DFT results

Within GGA-PBEsol, the (11-20) facet of UHg2 intermetallic (space group P6/mmm) (7.6 Å film) is found to have a specific surface energy of 1.10 J/m2.

Within r²SCAN, ordered Hf0.25Zr0.25Ti1.5Mn (space group I4/mmm) is found to have a ρ_calc of 7.001 g cm⁻³, a mean NN distance of 2.610 Å, a lattice constant a of 4.260 Å, a c-axis length of 20.30 Å, an average nearest-neighbor distance around Zr (CN = 12) of 3.060 Å and an average nearest-neighbor distance around Hf (CN = 12) of 3.060 Å.

The neutral La vacancy (site 2 of 5) in La14InSn intermetallic (space group P4/mmm) (32-atom cell, from the pure elements) was studied in PET-OMat-S (machine-learned potential), where its defect formation energy equals 1.32 eV.

A C atom occupying a N lattice site (site 8 of 8) in ordered TaW2.5Mo0.5N4 (space group P1) (1 in 16) was studied in SevenNet-0 (machine-learned potential), where its energy of substitution equals 0.77 eV.

rock-salt tin selenide(110) surface (space group Fm-3m) (8.4 Å film) was studied in HSE03, where its theoretical smallest direct gap equals 1.007 eV. As measured, bulk SnSe (Pnma) has a smallest direct gap of 1.3 eV.

ordered Ga0.5Al0.5P0.5Sb0.5 (space group Cm) was studied in MACE-MPA-0 (machine-learned potential), where its E_f equals -0.29 eV per atom.

Zr2N2Te (space group P-3m1) was studied in rev-vdW-DF2, where its DOS near EF (about ±0.4 eV) equals 0.128 states/eV per atom.

Within vdW-DF-cx, ordered TiTa0.5Nb1.5(100) surface (space group P-1) (10.4 Å film) (remark: doubtful: it includes the strain energy of another functional's geometry) is found to have a specific surface energy of 2.79 J/m2.